In2PbCl2Br2 [C2/m]
functional: LDA
electron effective mass: 0.66 m_0

SnTeS4 [P2/m], +1.5% shear strain between [100] and [010]
functional: r2SCAN+D3(BJ)
electron effective mass: 0.42 m_0